DFT results

[PBE] monoclinic LiSn in P2/m: magnetic moment = 0.00 μB/atom
[PBE] orthorhombic K2PtS2 in Immm: formation energy = -0.95 eV/atom